Task: estimate the rev-vdW-DF2 result for C-for-Se substitution in suspended single-layer SnSe with puckered (phosphorene-like) structure (remark: its spin or shape changed in this method; a lower bound, as the guest's own compounds aren't counted; not checked against measurements).
Answer: formation energy when neutral (Sn-rich, with C from graphite) 3.79 eV and formation energy when neutral (Se-rich, with C from graphite) 4.47 eV

Task: estimate the DFT-HSE06 result for the in-layer O interstitial defect in free-standing ML 2H-MoS2 (remark: the same atoms are lower as another defect; not checked against measurements).
Answer: formation energy when neutral (from O2 gas) 1.66 eV

Task: estimate the rev-vdW-DF2 result for S-substitutional O in freestanding ML GaS (remark: not checked against measurements).
Answer: formation energy when neutral (from O2 gas and α-S) -1.41 eV

Q: What does DFT-HSE06 give for B substitutional at the Se site of freestanding single-layer 2H-MoSe2 (remark: not checked against measurements)?
A: The formation energy when neutral (from α-B and solid Se) is 3.48 eV.